Calculated properties

* GaAs, B at the Ga position, neutral charge state: r2SCAN meta-GGA d_B–As (4 nearest As) 2.17 angstrom, stretching force constant between boron and each of its 4 nearest arsenic atoms 4.3 eV/Å²
* zinc-blende AlAs (space group F-43m), interstitial B, charge +1: r2SCAN meta-GGA nearest-neighbor B–As distance 1.85 angstrom, spring constant for stretching between boron and the closest arsenic atom 23.8 eV/Å², nearest-neighbor B–Al distance 2.02 angstrom, spring constant for stretching between boron and the closest aluminum atom 13.9 eV/Å², B–Al distance to the 2nd nearest Al atom 3.15 angstrom, k<sub>stretch</sub>(B–Al) for the 2nd closest Al atom to B 0.6 eV/Å²